Computed values

We ran r2SCAN+rVV10//rev-vdW-DF2 on the Cl-transfer step from adsorbed MoOCl to the Mo(321) surface, MoOCl* → MoO* + Cl* (remark: the same calculation in rev-vdW-DF2 missed its lab check) and found that its activation barrier from the adsorbed reactant is 0.06 eV.
When the reaction Ru(cyclo[CCHCHCHCH])(Cp)* → Ru(Cp)* + cyclo[CCHCHCHCH]* on Ru(10-15) is calculated with optB88-vdW//rev-vdW-DF2 (remark: the same calculation in rev-vdW-DF2 missed its lab check), the activation barrier from the adsorbed reactant is 0.70 eV.
We ran rev-vdW-DF2 on the reaction Ti(CH3)2Cp2* → Ti(CH3)2(Cp)* + (Cp)* on Si-terminated C54-TiSi2(111) (remark: this method missed its lab check; a much lower path may exist; DFT didn't follow the whole path) and found that its activation barrier from the adsorbed reactant is 1.14 eV and its energy of the transition state relative to the gas-phase reactant is 0.47 eV.
When the reaction MoF* → Mo* + F* on Si-terminated tetragonal MoSi2(112) precovered with 12.1 F per nm² (periodic surface cell of 1.24 square nanometres) is calculated with optB88-vdW//rev-vdW-DF2 (remark: the same calculation in rev-vdW-DF2 missed its lab check on clean surfaces' barriers; the surface itself rearranges; the barrier may be too high, as the path starts above the reactants' lowest state; the layer rearranges into a higher form than its reference, and a lower one may exist; may include a further rebuilding of the surface), the activation barrier from the adsorbed reactant is 2.57 eV.
We ran optB88-vdW//rev-vdW-DF2 on the bond-breaking step CCHCHCHCO* → CCHCHCHC* + O* on oxygen-precovered rhodium (111), 7.9 O nm⁻² (periodic surface cell of 1.01 square nanometres) (remark: the same calculation in rev-vdW-DF2 missed its lab check on clean surfaces' barriers; the layer rearranges into a higher form than its reference, and a lower one may exist; the barrier may be too high, as the path starts above the reactants' lowest state; the search may have missed a lower arrangement of the layer) and found that its activation barrier from the adsorbed reactant is 1.98 eV and its reverse activation barrier from the separately adsorbed products is 1.30 eV.
When the H-transfer step from adsorbed IrH(PF₃) to the Ir(111) surface, IrH(PF₃)* → Ir(PF₃)* + H* is calculated with r2SCAN+rVV10//rev-vdW-DF2 (remark: the same calculation in rev-vdW-DF2 missed its lab check), the activation barrier from the adsorbed reactant is 0.32 eV.
We ran optB88-vdW//rev-vdW-DF2 on the elementary step Mo(NH₃)(OH)* → Mo(H₂O)(NH₂)* on β-Mo₂N(001) with Mo/N termination (remark: the same calculation in rev-vdW-DF2 missed its lab check; only an estimate, as no saddle converged; further bonds break past the saddle) and found that its activation barrier from the adsorbed reactant is 1.25 eV.